DFT results

With r2SCAN meta-GGA, we obtain for MgAgGa2 (C2/c, monoclinic) a σ_abs/V for a small spherical nanoparticle in water at λ = 400–700 nm of 8.1 μm²/μm³ and a σ_abs/V for a small spherical nanoparticle in water at λ = 700–1350 nm of 2.1 μm²/μm³.

Calculations on Ca2Cu3GaAl4 (P-4m2, tetragonal) with r2SCAN meta-GGA yield a σ_abs/V for a small spherical nanoparticle in water at λ = 400–700 nm of 22 μm²/μm³ and a σ_abs/V for a small spherical nanoparticle in water at λ = 700–1350 nm of 5.0 μm²/μm³.

With r2SCAN meta-GGA, we obtain for Ca2Rh2AsP (Pmc21, orthorhombic) a σ_abs/V for a small spherical nanoparticle in water at λ = 400–700 nm of 16 μm²/μm³ and a σ_abs/V for a small spherical nanoparticle in water at λ = 700–1350 nm of 5.2 μm²/μm³.

Calculations on TaNb4Sb4 (I4/m, tetragonal) with r2SCAN meta-GGA yield a σ_abs/V for a small spherical nanoparticle in water at λ = 400–700 nm of 13 μm²/μm³ and a σ_abs/V for a small spherical nanoparticle in water at λ = 700–1350 nm of 4.9 μm²/μm³.

Calculations on Ba2Pd3As (Pmm2, orthorhombic) with r2SCAN meta-GGA yield a σ_abs/V for a small spherical nanoparticle in water at λ = 400–700 nm of 20 μm²/μm³ and a σ_abs/V for a small spherical nanoparticle in water at λ = 700–1350 nm of 6.4 μm²/μm³.

With r2SCAN meta-GGA, we obtain for Sc3MgCu4 (R-3m, rhombohedral) a σ_abs/V for a small spherical nanoparticle in water at λ = 400–700 nm of 29 μm²/μm³ and a σ_abs/V for a small spherical nanoparticle in water at λ = 700–1350 nm of 6.2 μm²/μm³.

With r2SCAN meta-GGA, we obtain for Mg8Ga3Ge2 (Cmmm, orthorhombic) a σ_abs/V for a small spherical nanoparticle in water at λ = 400–700 nm of 9.2 μm²/μm³ and a σ_abs/V for a small spherical nanoparticle in water at λ = 700–1350 nm of 4.2 μm²/μm³.

Calculations on HfTa3B4 (Pmm2, orthorhombic) with r2SCAN meta-GGA yield a σ_abs/V for a small spherical nanoparticle in water at λ = 400–700 nm of 14 μm²/μm³ and a σ_abs/V for a small spherical nanoparticle in water at λ = 700–1350 nm of 4.7 μm²/μm³.